YZn2AlSi in Imm2, No. 44 was studied in PET-OMat-S (machine-learned potential), where its G_VRH equals 43.42 GPa, its Young's modulus E in the Hill approximation equals 110.9 GPa, its ν (Hill average) equals 0.277, its vL (polycrystal) equals 5.249 km/s, its vt (polycrystal) equals 2.916 km/s and its Debye temperature from elastic constants equals 369.8 K. Within PET-OMat-S (machine-learned potential), ordered NaZnGe0.5Sn0.5 in P-6m2, No. 187 is found to have a G_VRH of 20.13 GPa, a Young's modulus E in the Hill approximation of 50.88 GPa, an elastic stiffness coefficient c11 of 85.22 GPa, an elastic stiffness coefficient c12 of 21.31 GPa, an elastic stiffness coefficient c13 of 24.78 GPa and an elastic stiffness coefficient c33 of 36.51 GPa. Zr2NbPd in P4/mmm, No. 123 was studied in MACE-MPA-0 (machine-learned potential), where its G_VRH equals 35.99 GPa, its Young's modulus E in the Hill approximation equals 98.52 GPa, its elastic stiffness coefficient c11 equals 183.9 GPa, its elastic stiffness coefficient c12 equals 111.6 GPa, its elastic stiffness coefficient c13 equals 85.69 GPa and its elastic stiffness coefficient c33 equals 192.1 GPa. calcium fluorosilicate in Fm-3m, No. 225 was studied in AM05, where its G_VRH equals 28.06 GPa, its Young's modulus E in the Hill approximation equals 73.58 GPa, its elastic stiffness coefficient c11 equals 165.3 GPa, its elastic stiffness coefficient c12 equals 14.61 GPa and its elastic stiffness coefficient c44 equals 12.36 GPa. Mg2Hf3Cu in P4/mmm, No. 123 was studied in MACE-MPA-0 (machine-learned potential), where its G_VRH equals 35.52 GPa, its Young's modulus E in the Hill approximation equals 92.10 GPa, its elastic stiffness coefficient c11 equals 124.3 GPa, its elastic stiffness coefficient c12 equals 43.12 GPa, its elastic stiffness coefficient c13 equals 65.33 GPa and its elastic stiffness coefficient c33 equals 85.62 GPa. LaHSe2 in P2_1/m, No. 11 was studied in SevenNet-0 (machine-learned potential) (remark: doubtful: the cell is unstable against strain in DFT), where its G_VRH equals 10.32 GPa, its Young's modulus E in the Hill approximation equals 27.34 GPa, its ν (Hill average) equals 0.325, its vL (polycrystal) equals 2.834 km/s, its vt (polycrystal) equals 1.444 km/s and its Debye temperature from elastic constants equals 164.8 K. BaVPO6 in P312, No. 149 was studied in PET-OMAD-S (machine-learned potential), where its G_VRH equals 48.41 GPa, its Young's modulus E in the Hill approximation equals 127.8 GPa, its elastic stiffness coefficient c11 equals 247.6 GPa, its elastic stiffness coefficient c12 equals 121.5 GPa, its elastic stiffness coefficient c13 equals 59.41 GPa and its elastic stiffness coefficient c33 equals 147.4 GPa. Within EAM (force field), Mo3Ag in Immm, No. 71 (remark: doubtful: it relaxed to a cell whose proportions differ from the given one's by over 8%) is found to have a G_VRH of 92.52 GPa, a Young's modulus E in the Hill approximation of 240.4 GPa, a ν (Hill average) of 0.299, a vL (polycrystal) of 5.660 km/s, a vt (polycrystal) of 3.031 km/s and a Debye temperature from elastic constants of 397.4 K. ordered Mg0.25Zn0.5Cd0.25Te0.5Se0.5 in Pm, No. 6 was studied in PET-MAD-S 1.6+D3(BJ) (machine-learned potential), where its G_VRH equals 19.17 GPa, its Young's modulus E in the Hill approximation equals 50.83 GPa, its max. Γ phonon freq. (computed cell) equals 279.9 1/cm, its ν (Hill average) equals 0.326, its vL (polycrystal) equals 3.804 km/s and its vt (polycrystal) equals 1.935 km/s. CuGa3As2Se2 in P-4m2, No. 115 was studied in PBEsol, where its G_VRH equals 34.74 GPa, its Young's modulus E in the Hill approximation equals 89.21 GPa, its elastic stiffness coefficient c11 equals 121.9 GPa, its elastic stiffness coefficient c12 equals 31.62 GPa, its elastic stiffness coefficient c13 equals 53.30 GPa and its elastic stiffness coefficient c33 equals 98.96 GPa. Within PBEsol, Rb2AsOF5 in I4mm is found to have a G_VRH of 7.77 GPa, a Young's modulus E in the Hill approximation of 20.34 GPa, an elastic stiffness coefficient c11 of 29.14 GPa, an elastic stiffness coefficient c12 of 12.31 GPa and an elastic stiffness coefficient c13 of 12.71 GPa. Within PET-MAD-S 1.6 (machine-learned potential), BeZnTe2 in I-42d, No. 122 is found to have a G_VRH of 30.79 GPa, a Young's modulus E in the Hill approximation of 76.69 GPa, an elastic stiffness coefficient c11 of 78.01 GPa, an elastic stiffness coefficient c12 of 37.24 GPa, an elastic stiffness coefficient c13 of 36.28 GPa and an elastic stiffness coefficient c33 of 76.34 GPa. Sc4As3Te in Cmmm, No. 65 was studied in PET-MAD-S 1.6 (machine-learned potential), where its G_VRH equals 55.21 GPa, its Young's modulus E in the Hill approximation equals 134.4 GPa, its ν (Hill average) equals 0.217, its vL (polycrystal) equals 5.481 km/s, its vt (polycrystal) equals 3.293 km/s and its Debye temperature from elastic constants equals 388.8 K. Within PBEsol, ScAg2InO4 in P-3m1, No. 164 is found to have a G_VRH of 35.78 GPa, a Young's modulus E in the Hill approximation of 98.36 GPa, an elastic stiffness coefficient c11 of 190.2 GPa, an elastic stiffness coefficient c12 of 71.53 GPa and an elastic stiffness coefficient c13 of 91.01 GPa. Within PET-OMAD-S (machine-learned potential), α-NaFeO2-type SrHfN2 is found to have a G_VRH of 120.0 GPa, a Young's modulus E in the Hill approximation of 289.1 GPa, an elastic stiffness coefficient c11 of 328.0 GPa, an elastic stiffness coefficient c12 of 86.58 GPa, an elastic stiffness coefficient c13 of 72.40 GPa and an elastic stiffness coefficient c33 of 350.8 GPa. ordered Cd0.75Hg0.25S0.75Te0.25 in Pmm2, No. 25 was studied in PBEsol, where its G_VRH equals 15.14 GPa, its Young's modulus E in the Hill approximation equals 41.62 GPa, its ν (Hill average) equals 0.374, its vL (polycrystal) equals 3.585 km/s, its vt (polycrystal) equals 1.607 km/s and its Debye temperature from elastic constants equals 180.0 K. Within PET-OMAD-S (machine-learned potential), Sc2C3N6 in C2/m is found to have a G_VRH of 56.82 GPa, a Young's modulus E in the Hill approximation of 147.2 GPa, a ν (Hill average) of 0.295, a vL (polycrystal) of 8.143 km/s, a vt (polycrystal) of 4.390 km/s and a Debye temperature from elastic constants of 661.0 K. Within PET-OMat-S+D3(BJ) (machine-learned potential), CsZnP in P-6m2, No. 187 is found to have a G_VRH of 20.94 GPa, a Young's modulus E in the Hill approximation of 52.72 GPa, an elastic stiffness coefficient c11 of 92.85 GPa, an elastic stiffness coefficient c12 of 31.12 GPa, an elastic stiffness coefficient c13 of 8.58 GPa and an elastic stiffness coefficient c33 of 60.04 GPa. Zr2N2O in I4/mmm was studied in SevenNet-0+D3(BJ) (machine-learned potential), where its G_VRH equals 24.50 GPa, its Young's modulus E in the Hill approximation equals 69.22 GPa, its elastic stiffness coefficient c11 equals 140.7 GPa, its elastic stiffness coefficient c12 equals 110.2 GPa, its elastic stiffness coefficient c13 equals 124.0 GPa and its elastic stiffness coefficient c33 equals 252.5 GPa. Sr4Zr3PbO12 in P-1, No. 2 was studied in PBEsol, where its G_VRH equals 78.65 GPa, its Young's modulus E in the Hill approximation equals 200.8 GPa, its max. Γ phonon freq. (computed cell) equals 749.7 1/cm, its SrZrO3–SrPbO3 mixing energy (Pnma endmembers as reference) equals 1.389 meV per atom, its ν (Hill average) equals 0.277 and its vL (polycrystal) equals 6.448 km/s. Within PET-OMat-S (machine-learned potential), In4AlAs5 in I-4m2 is found to have a G_VRH of 27.69 GPa, a Young's modulus E in the Hill approximation of 70.46 GPa, an elastic stiffness coefficient c11 of 93.73 GPa, an elastic stiffness coefficient c12 of 21.53 GPa, an elastic stiffness coefficient c13 of 39.51 GPa and an elastic stiffness coefficient c33 of 75.32 GPa. Within SevenNet-0 (machine-learned potential), ordered Mg0.5Cd0.5O in R3m, No. 160 is found to have a G_VRH of 27.98 GPa, a Young's modulus E in the Hill approximation of 76.47 GPa, an energy relative to the R-3m phase of 42.24 meV per atom, a ν (Hill average) of 0.366, a vL (polycrystal) of 5.259 km/s and a vt (polycrystal) of 2.416 km/s. ordered InSi0.5Ge0.5S3 in Cm, No. 8 was studied in r2SCAN+D3(BJ), where its G_VRH equals 18.59 GPa, its Young's modulus E in the Hill approximation equals 46.97 GPa, its max. Γ phonon freq. (computed cell) equals 556.1 1/cm, its InGeS3–InSiS3 mixing energy (C2/m endmembers as reference) equals 0.961 meV per atom and its ν (Hill average) equals 0.264. Cs2CaI4 in I4/mmm, No. 139 was studied in PET-MAD-S 1.6 (machine-learned potential), where its G_VRH equals 5.54 GPa, its Young's modulus E in the Hill approximation equals 14.26 GPa, its elastic stiffness coefficient c11 equals 27.28 GPa, its elastic stiffness coefficient c12 equals 3.15 GPa, its elastic stiffness coefficient c13 equals 4.62 GPa and its elastic stiffness coefficient c33 equals 21.68 GPa. Within MACE-MPA-0 (machine-learned potential), BaZrCo2 in P4/mmm, No. 123 is found to have a G_VRH of 33.15 GPa, a Young's modulus E in the Hill approximation of 85.65 GPa, an elastic stiffness coefficient c11 of 127.4 GPa, an elastic stiffness coefficient c12 of 23.81 GPa, an elastic stiffness coefficient c13 of 45.12 GPa and an elastic stiffness coefficient c33 of 139.0 GPa. LaLuS3 in Cmcm, No. 63 was studied in MACE-MPA-0 (machine-learned potential), where its G_VRH equals 35.63 GPa, its Young's modulus E in the Hill approximation equals 91.86 GPa, its ν (Hill average) equals 0.289, its vL (polycrystal) equals 4.556 km/s, its vt (polycrystal) equals 2.482 km/s and its Debye temperature from elastic constants equals 287.6 K. Within SevenNet-0 (machine-learned potential), ZnPt2In in Cmcm, No. 63 is found to have a G_VRH of 11.92 GPa, a Young's modulus E in the Hill approximation of 34.80 GPa, a ν (Hill average) of 0.460, a vL (polycrystal) of 3.346 km/s, a vt (polycrystal) of 0.912 km/s and a Debye temperature from elastic constants of 121.6 K. Within PET-OMAD-S (machine-learned potential), SrMg2InSn in I4mm, No. 107 is found to have a G_VRH of 21.65 GPa, a Young's modulus E in the Hill approximation of 54.55 GPa, an elastic stiffness coefficient c11 of 55.60 GPa, an elastic stiffness coefficient c12 of 27.87 GPa, an elastic stiffness coefficient c13 of 24.77 GPa and an elastic stiffness coefficient c33 of 77.12 GPa. Within PET-OMat-S (machine-learned potential), Ni3Co4Ge2 in P-3m1, No. 164 is found to have a G_VRH of 43.89 GPa, a Young's modulus E in the Hill approximation of 121.9 GPa, an elastic stiffness coefficient c11 of 312.6 GPa, an elastic stiffness coefficient c12 of 144.0 GPa, an elastic stiffness coefficient c13 of 95.31 GPa and an elastic stiffness coefficient c33 of 354.7 GPa. Within PET-OMAD-S (machine-learned potential), Mo3Cu in Cmmm, No. 65 is found to have a G_VRH of 79.43 GPa, a Young's modulus E in the Hill approximation of 213.7 GPa, a ν (Hill average) of 0.345, a vL (polycrystal) of 5.770 km/s, a vt (polycrystal) of 2.804 km/s and a Debye temperature from elastic constants of 385.2 K. Within PET-OMat-S (machine-learned potential), ordered Ga0.75Al0.25As0.5Sb0.5 in Pmm2, No. 25 is found to have a G_VRH of 32.88 GPa, a Young's modulus E in the Hill approximation of 81.58 GPa, a ν (Hill average) of 0.241, an empirically predicted hardness HV of 4.964 GPa, a vL (polycrystal) of 4.447 km/s and a vt (polycrystal) of 2.599 km/s. Within rVV10, SnB2O3Cl2 in P31m is found to have a G_VRH of 44.05 GPa, a Young's modulus E in the Hill approximation of 114.0 GPa, an elastic stiffness coefficient c11 of 211.2 GPa, an elastic stiffness coefficient c12 of 97.29 GPa and an elastic stiffness coefficient c13 of 40.14 GPa.